DFT results

Calculations on a (110)-oriented Ba₂AuP surface [Fm-3m, no. 225] (16.5 Å film) with LDA (remark: doubtful: it includes the strain energy of another functional's geometry) yield a surface energy of 0.63 J m-2.
With PET-MAD-S 1.6 (machine-learned potential), we obtain for a (110)-oriented CuAl₄ surface [I4/mmm, no. 139] (8.0 Å film) a surface energy of 1.26 J m-2.